First-principles data

Crystal & Symmetry & Method & Remark & Highest-frequency Γ mode without LO–TO splitting [1/cm] \\
\hline
TaNb2C3 & R32 & PBEsol & without LO-TO splitting & 524 \\